Within r2SCAN+rVV10 with HSE06 band edges, Ta2C(0001) on top of LaVO4(010) (remark: this method failed a lab check: a barrier's change between two metals on one substrate) is found to have an n-type barrier height of 0.80 eV and a p-type barrier height of 4.31 eV.
I4/mmm Mn3Ga(100) on Pm-3m LaAlO3(100) was studied in r2SCAN+rVV10 with HSE06 band edges (remark: this method failed a lab check: a barrier's change between two metals on one substrate), where its n-type barrier height equals 0.77 eV and its p-type barrier height equals 4.10 eV.
AuAl2(111)/monolayer ZrS2 was studied in r2SCAN+rVV10 with HSE06 band edges (remark: this method failed a lab check: a barrier's change between two contacts, against spectra), where its n-type barrier height equals 0.333 eV and its p-type barrier height equals 1.653 eV.
the Ni2P/4H-SiC(000-1) interface was studied in r2SCAN with HSE06 band edges (remark: this method failed its lab check), where its n-type barrier height equals 1.74 eV and its p-type barrier height equals 1.40 eV.
Within r2SCAN with HSE06 band edges, ZrRu2 on InAs(001) (remark: this method failed its lab check) is found to have an n-type barrier height of -0.62 eV and a p-type barrier height of 0.87 eV.
Within r2SCAN with hybrid band edges, amorphous SnO2 on monolayer WS2 (remark: a learned potential made the glass; this method failed its lab check) is found to have a ΔEc (SnO2 relative to WS2) of -2.174 eV and a ΔEv (WS2 relative to SnO2) of 2.972 eV.
the PdGa5/SiGe(100) interface was studied in r2SCAN with HSE06 band edges (remark: this method failed its lab check), where its n-type barrier height equals 0.84 eV and its p-type barrier height equals 0.19 eV.
NbRu(101) on top of BeSiN2(010) was studied in r2SCAN+rVV10 with HSE06 band edges (remark: this method failed a lab check: a barrier's change between two metals on one substrate), where its n-type barrier height equals 3.41 eV and its p-type barrier height equals 3.09 eV.
Within r2SCAN+rVV10 with HSE06 band edges, Ni3Si(100) on top of Y2SiO5(20-1) (remark: this method failed a lab check: a barrier's change between two metals on one substrate) is found to have an n-type barrier height of 2.74 eV and a p-type barrier height of 3.82 eV.
the Nb2Se3/ZnO(10-10) interface was studied in r2SCAN with HSE06 band edges (remark: this method failed its lab check), where its n-type barrier height equals -0.03 eV and its p-type barrier height equals 2.53 eV.
Within DFT-HSE06, the Al(001)/Ge(001) interface (remark: an idealized interface; the same calculation in r2SCAN failed its lab check) is found to have an electron barrier height of 0.41 eV and a hole barrier height of 0.34 eV.
monolayer WSSe (S side down) on TaC(100) was studied in r2SCAN+rVV10 with HSE06 band edges (remark: this method failed a lab check: a barrier's change between two contacts, against spectra), where its n-type barrier height equals 0.185 eV and its p-type barrier height equals 1.745 eV.
Within r2SCAN with hybrid band edges, the Si–amorphous Sm0.9Ti0.1O1.55 interface (remark: a learned potential made the glass; this method failed its lab check; 4f levels left out) is found to have a ΔEc (Sm0.9Ti0.1O1.55 relative to Si) of 1.658 eV and a ΔEv (Si relative to Sm0.9Ti0.1O1.55) of 2.634 eV.
Within r2SCAN with HSE06 band edges, Ru2Si on Si(110), with segregated O (remark: this method failed its lab check) is found to have an n-type barrier height of 0.69 eV and a p-type barrier height of 0.43 eV.
Within r2SCAN with HSE06 band edges, the PtZn/ZnO(10-10) interface (remark: this method failed its lab check) is found to have an n-type barrier height of 0.17 eV and a p-type barrier height of 2.33 eV.
amorphous Al0.6Hf0.4O1.24N0.31 on SiGe3 was studied in r2SCAN with hybrid band edges (remark: a learned potential made the glass; this method failed its lab check), where its ΔEc (Al0.6Hf0.4O1.24N0.31 relative to SiGe3) equals 2.036 eV and its ΔEv (SiGe3 relative to Al0.6Hf0.4O1.24N0.31) equals 2.65 eV.
the Sc/Cd2SeTe(110) interface was studied in r2SCAN with HSE06 band edges (remark: this method failed a lab check: a barrier's change between two contacts on one III–V crystal; this method failed a lab check: a barrier's change between two nitrides or other such compounds on Si or Ge), where its n-type barrier height equals -0.32 eV and its p-type barrier height equals 1.42 eV.
Within DFT-HSE06, Ir substituting for Ni at the NiSi0.5Ge0.5(010)/Si0.5Ge0.5(001) interface (areal density 1.62 × 10¹⁴ cm⁻²) (remark: an idealized interface; the same calculation in r2SCAN failed its lab check) is found to have an electron barrier height of 0.78 eV and a hole barrier height of 0.14 eV.
the CuTe/AlGaN2(10-10) interface was studied in r2SCAN with HSE06 band edges (remark: this method failed its lab check), where its n-type barrier height equals 2.18 eV and its p-type barrier height equals 2.01 eV.
Within r2SCAN+rVV10 with HSE06 band edges, AuSn(10-10) on top of hexagonal MoS2(0001) (remark: this method failed a lab check: a barrier's change between two metals on one substrate) is found to have an n-type barrier height of 0.44 eV and a p-type barrier height of 1.01 eV.
the Ti3Ir/Ge(110) interface was studied in r2SCAN with HSE06 band edges (remark: this method failed its lab check), where its n-type barrier height equals 0.72 eV and its p-type barrier height equals -0.06 eV.
ScPd on AlGaN2(000-1) was studied in r2SCAN with HSE06 band edges (remark: this method failed its lab check), where its n-type barrier height equals 1.60 eV and its p-type barrier height equals 2.58 eV.
Within r2SCAN with hybrid band edges, the monolayer MoTe2–amorphous Al0.9La0.1O1.5 interface (remark: a learned potential made the glass; this method failed its lab check) is found to have a ΔEc (Al0.9La0.1O1.5 relative to MoTe2) of 1.752 eV and a ΔEv (MoTe2 relative to Al0.9La0.1O1.5) of 3.939 eV.
Within r2SCAN with HSE06 band edges, the Cr3Si/Si(100) interface, with segregated Ba (remark: this method failed its lab check) is found to have an n-type barrier height of 0.36 eV and a p-type barrier height of 0.76 eV.
bcc W(110) on top of BaO2(001) was studied in r2SCAN+rVV10 with HSE06 band edges (remark: this method failed a lab check: a barrier's change between two metals on one substrate), where its n-type barrier height equals 3.03 eV and its p-type barrier height equals 0.82 eV.
Within r2SCAN with HSE06 band edges, the Rh2Si/Si(111) interface, with segregated P (remark: this method failed its lab check) is found to have an n-type barrier height of 0.49 eV and a p-type barrier height of 0.63 eV.
Pnma Fe3C(010) on P21/c La2Si2O7(001) was studied in r2SCAN+rVV10 with HSE06 band edges (remark: this method failed a lab check: a barrier's change between two metals on one substrate), where its n-type barrier height equals 2.88 eV and its p-type barrier height equals 4.07 eV.
Within r2SCAN+rVV10 with HSE06 band edges, Cu(111) on top of CeO2(111) (remark: this method failed a lab check: a barrier's change between two metals on one substrate) is found to have an n-type barrier height of 0.76 eV and a p-type barrier height of 2.71 eV.
Within r2SCAN+rVV10 with HSE06 band edges, Pt2B(0001) on top of Mg2Si(111) (remark: this method failed a lab check: a barrier's change between two metals on one substrate) is found to have an n-type barrier height of 0.05 eV and a p-type barrier height of 0.49 eV.
Within r2SCAN with HSE06 band edges, ZrN on 4H-SiC(000-1) (remark: this method failed its lab check) is found to have an n-type barrier height of 0.75 eV and a p-type barrier height of 2.39 eV.
Within r2SCAN with HSE06 band edges, the TiN/InP(110) interface (remark: this method failed a lab check: a barrier's change between two contacts on one III–V crystal; this method failed a lab check: a barrier's change between two nitrides or other such compounds on Si or Ge) is found to have an n-type barrier height of 0.25 eV and a p-type barrier height of 1.09 eV.
the GaN–amorphous SnSrO3 interface was studied in r2SCAN with hybrid band edges (remark: a learned potential made the glass; this method failed a lab check: barrier for electrons), where its ΔEc (SnSrO3 relative to GaN) equals 0.093 eV.